* an isolated pair of neutral Lu and Hg atoms, lowest electronic state found, head-on collision, by centre-of-mass energy: scalar-relativistic Hartree-Fock (remark: not checked against measurements) closest-approach distance at 1 eV 2.515 Å, closest-approach distance at 3 eV 2.234 Å, closest-approach distance at 10 eV 1.886 Å, closest-approach distance at 30 eV 1.568 Å, closest-approach distance at 100 eV 1.257 Å, closest-approach distance at 300 eV 1.006 Å